First-principles data

HSE06 ΔSCF predicts that a Si atom (bonded to 2 O at 1.59 to 1.92 Å and 2 C at 1.86 to 1.87 Å; 1.9 Å from the defect's centre; 0.6 Å into the 4H-SiC from the interface at the Si face (0001) of 4H-SiC) at a C vacancy (charge +2; 1.3 Å into the 4H-SiC from the interface at the Si face (0001) of 4H-SiC) in a stack of SiO₂/4H-SiC (polar faces) (remark: atoms' shifts narrowly missed their lab check; one small model of the interface; atoms move off their sites; the frozen core made Si's shifts 12% too large in test molecules) has a Si 2p core-level shift relative to the mean binding energy inside defect-free 4H-SiC of 2.71 eV.
r2SCAN ΔSCF on HSE06 geometries gives a Si atom (bonded to 4 O at 1.59 to 1.63 Å; bonded to the added O; 4.3 Å into the amorphous SiO2 from the interface) at a Si dangling bond (backed by three O) with added OH (charge 0; 4.5 Å into the amorphous SiO2 from the interface) in a stack of (110)Si/SiO₂ structure (remark: atoms' shifts narrowly missed their lab check; one small model of the interface; the frozen core made Si's shifts 12% too large in test molecules; includes this model's interface dipole) a Si 2p core-level shift relative to the mean binding energy inside defect-free Si of 3.48 eV.